Crystal & Space group & Theory & Remark & Mixing energy relative to TiIrRh and TiCoRh in the P2/c structure [meV atom⁻¹] \\
\hline
Ti2CoIrRh2 & P2/c & r2SCAN meta-GGA & doubtful: the cells may be in different spin or electronic states, so their differences needn't come from the stated change & 15.71 \\